NaLiTaNbO₆ (space group #146) by SCAN (remark: doubtful: it includes the strain energy of another functional's geometry) → enthalpy of mixing ΔH_mix from the R3 end members NaLiTa₂O₆ and NaLiNb₂O₆ 1.006 meV/atom